Computed values

| formula | space group | case | theory | remark | result |
|---|---|---|---|---|---|
| amorphous Al2O3 with 7.2×10¹⁴ OH/cm² | - | reaction [CH3S]* + MoO2Cl2 → Cl* + [CH3S]MoO2Cl at a full inhibitor layer of methanethiol (bound by MeSH + OH* → CH3S* + H2O; 4.5 per nm²), 1.11 nm² cell, gas at 10 Pa | transition-state theory on HSE06-D3(BJ)//r2SCAN+rVV10 | not checked against measurements; an unconfirmed saddle; one patch of a glass that a learned potential made; the slab has a lower form; with estimated vibrations | kB T² d ln k/dT for the reaction from the adsorbed state at 400 °C 0.99 eV; decadic logarithm of the rate coefficient in s⁻¹ for reaction out of the adsorbed state at 400 °C 5.8; log10(k_rev/s⁻¹) at 400 °C 7.9; log10 of the reactive sticking coefficient at 400 °C -2.1 |
| MoOCl2(ads) → MoOCl(ads) + Cl(ads) on the Mo(111) surface | - | - | harmonic transition-state theory on optB88-vdW//rev-vdW-DF2 | the same calculation in rev-vdW-DF2 missed its lab check on barriers | log10(k1/s⁻¹), forward step, T = 200 °C 9.8; log10(k1/s⁻¹), forward step, T = 300 °C 10.3; log10(k1/s⁻¹), forward step, T = 400 °C 10.7; log10 of the reverse reaction rate per site in s⁻¹ at unit coverages and 300 °C 8.3 |
| HNMe2 adsorbed on amorphous InGaZnO4 with 6.9 OH per nm² | - | coverage 0.86 per nm², intact | r2SCAN+rVV10 | not checked against measurements; one small patch, and a learned potential made the glass; the surface is metastable, as it has a lower form | adsorption energy, defined as E(adsorbate/surface) − E(surface) − E(free adsorbate) -1.27 eV |
| In_Ge substitutional impurity in free-standing monolayer GeSe with a puckered honeycomb lattice | - | - | HSE06 | - | equilibrium charge state at midgap -1 e; largest stable q (signed) 1 e; q_min (stable charge states) -1 e |
| Ti(CH3CH(CH3)O)(CH3C(CH3)O) adsorbed on Si/Ti-terminated C54-TiSi2(131) (axes a < b < c) | - | - | r2SCAN+rVV10//rev-vdW-DF2 | the same calculation in rev-vdW-DF2 missed its lab check | formation energy taking Ti(s), CH4(g), H2O(g) and H2(g) as the reference states -0.11 eV |
| diamond (C) | - | substitutional oxygen dopant next to a substitutional aluminum dopant (O_{C}–Al_{C}), in its lowest form at each charge | DD-r2SCAN | - | P_min (q = +1, EF at VBM), lowest principal value of the elastic dipole tensor Pij (P > 0 for expansion) 23.3 eV; intermediate principal double-force moment of the defect (elastic dipole, positive = expansive), charge +1, Fermi level at the top of the valence band 35.0 eV; largest principal value of the elastic dipole tensor in charge state +1 with the Fermi level at the VBM (positive for lattice expansion) 35.0 eV |
| HfZrO4 | Pc | vacancy of O, on the O site with 2 Hf + 2 Zr neighbours at a mean 2.19 Å, net spin 1 μB at charge -1 and 0 μB at charge -2 | HSE06 | the host also self-traps holes; such values missed their lab check | luminescence band width at 0 K for capture of a hole by the defect with charge -2 0.47 eV |
| asymmetric 44.4° grain boundary (1 -11 5)/(-1 -1 1) (Σ21) in bcc W | - | - | PBEsol+SOC + Landauer transport | the same calculation in r2SCAN missed its lab check; a form of nearly equal energy has another resistance | Sharvin-corrected specific resistance 1.41 fΩ m²; mean electron reflection probability for incidence from the (1 -11 5) grain 52.9 %; mean electron reflection probability for incidence from the (-1 -1 1) grain 52.7 %; Landauer G/A 0.3739 ×10¹⁵ S/m² |